When interstitial O near the interface of amorphous HfO2 on amorphous In2O3 (6.8 Å into the amorphous In2O3 from interface 1, bonded to 1 In + 2 O at charge +2, bonded to 4 In at charge -2, Fermi level at the VBM of amorphous In2O3, against O2 molecules) is calculated with HSE06 hybrid DFT (remark: one site in one model; includes a wider rearrangement of the stack; the defect moves or rebonds away from this site; not converged with the cell's size; its depth differs with its charge; not checked against measurements), the formation energy (q = -1) is 3.76 eV. When a nearest-neighbor Ti_In–V_In pair in bixbyite In2O3 in No. 206 (on the In site with 6 O neighbours at a mean 2.18 Å and the In site with 6 O neighbours at a mean 2.19 Å, net spin 1 μB at charge +1 and 0 μB at charge 0) is calculated with HSE06 hybrid DFT (remark: one charge is never the lowest (negative U); such energies were too low in their lab check), the E_abs for electron photoemission to the conduction band from q = 0 (vertical) is 2.17 eV. When the etch step (*O)SiF3 + SF4(g) → *OSF3 + SiF4(g) (SF4 breaking the last Si-O back bond; once the site has reacted with 1 HF) on (0001)-oriented α-quartz (SiO2) with 9.7 × 10¹⁴ geminal surface hydroxyls per cm² (1.44 nm² cell) is calculated with transition-state theory on RPBE//r2SCAN+rVV10 (remark: r2SCAN+rVV10 missed its lab check on barriers; the saddle may be that of another motion), the log10 of the reaction rate per free site in s⁻¹ from the gas phase at 1 Torr and 25 °C is -34.9, the log10 of the reaction rate per free site in s⁻¹ from the gas phase at 1 Torr and 250 °C is -19.7 and the log10 of the reaction rate per free site in s⁻¹ from the gas phase at 1 Torr and 600 °C is -11.4. When CO on GaN(0001) carrying Cl at a 3:4 ratio to the top Ga atoms (coverage 0.95 per nm², intact) is calculated with HSE06-D3//r2SCAN+rVV10 (remark: not checked against measurements; distant slab atoms move, so it may depend on the cell's size; the slab has an unscreened polarization field), the adsorption energy E_ads (negative = exothermic) is -0.22 eV. We ran transition-state theory on ωB97M-V//r2SCAN+rVV10 on the reaction N-H* + Fe(iPr-amd)2 → N-Fe(iPr-amd)* + HiPr-amd (first ligand exchange; iPr-amd = N,N'-diisopropylacetamidinato) on (0001) surface of β-Si3N4 covered by 6.0 NH2 and 6.0 NH per nm² (1.50 nm² cell) (remark: r2SCAN+rVV10 missed its lab check on barriers; the products lie above the transition state) and found that its log10 of the surface reaction rate constant in s⁻¹, starting from the adsorbed state, at 100 °C is 7.1, its log10 of the surface reaction rate constant in s⁻¹, starting from the adsorbed state, at 200 °C is 8.3, its log10 of the surface reaction rate constant in s⁻¹, starting from the adsorbed state, at 300 °C is 9.1 and its log10 of the surface reaction rate constant in s⁻¹, starting from the adsorbed state, at 400 °C is 9.6. When the gas-phase ligand exchange Cu(dmap)2 + SiH(CH3)3 → CuH(dmap) + Si(CH3)3(OCH(CH2N(CH3)2)(CH3)) (dmap: 1-dimethylamino-2-propoxide) is calculated with transition-state theory with Eckart tunneling on r2SCAN-D4//ωB97X-D3(BJ) (remark: not checked against measurements), the log₁₀ of the rate coefficient in cm³ molecule⁻¹ s⁻¹ at 100 °C in the high-pressure limit is -22.2, the log₁₀ of the rate coefficient in cm³ molecule⁻¹ s⁻¹ at 200 °C in the high-pressure limit is -20.9, the log₁₀ of the rate coefficient in cm³ molecule⁻¹ s⁻¹ at 300 °C in the high-pressure limit is -20.1 and the log₁₀ of the rate coefficient in cm³ molecule⁻¹ s⁻¹ at 400 °C in the high-pressure limit is -19.4. When a freestanding (110)-oriented film of rocksalt AlN (Fm-3m, 10 cation layers thick) (2×2 cell, with 2 H2O taken up on each face per 46 Å² cell) is calculated with LDA on r2SCAN+rVV10 geometries (remark: the same calculation in r2SCAN+rVV10 missed its lab check), the surface energy per unit area (mean of both faces, relative to the crystal and free H2O at 0 K) is 0.32 J m⁻² and the ΔE_ads per H2O vs. the bare slab (exothermic if negative) is -4.697 eV. We ran LAK on r2SCAN geometries on a Ga atom (bonded to 4 O at 1.82 to 1.86 Å) in amorphous GaZnO_x (Ga/Zn = 1/1) (defect-free, quenched sample 4) (remark: such values missed their lab check; a learned potential made the glass; the sign means little, as η is near 1) and found that its nuclear quadrupole coupling constant C_Q of ⁷¹Ga is 9.9 MHz. When vacancy-mediated migration of iridium in MoC in No. 187 (on Mo's site, paired with a vacancy of Mo) is calculated with r2SCAN meta-GGA (remark: this method missed its lab check), the Q at fixed vacancy concentration is 2.97 eV. When interstitial Zn in MgO in Fm-3m (neutral) is calculated with r2SCAN meta-GGA, the on-site force constant of Zn along the softest direction is 11.3 eV/Å², the on-site IFC of Zn (intermediate axis) is 11.3 eV/Å² and the on-site force constant of Zn along the stiffest direction is 25.0 eV/Å². When interstitial silver (Ag_i) diffusion in fluorite CaF2 (path: the lowest for long-range travel, charge 0) is calculated with DFT (PBEsol) (remark: the supercell may bias an open shell's anisotropy; not checked against measurements), the minimum eigenvalue of ΔP_ij = P_ij(saddle) − ⟨P_ij(ground state)⟩, averaged over orientations, P being the elastic dipole tensor (positive for expansion) is -3.0 eV, the middle principal value of the elastic dipole difference between the transition state and the orientational average of the ground state, positive for expansion is -0.1 eV and the max. principal value of the migration dipole tensor, transition state minus orientational average of the ground state (> 0 for expansion) is 3.9 eV. We ran r2SCAN meta-GGA on In on Ni's site in amorphous Ni50Ta50 (mean over sites) (remark: not checked against measurements; a learned potential made the glass; only 2 sites gave a value; sites were chosen for an easy hop of the host's atom) and found that its vacancy binding energy, E_b, with a neighbouring Ni vacancy (positive if attractive) is 0.27 eV.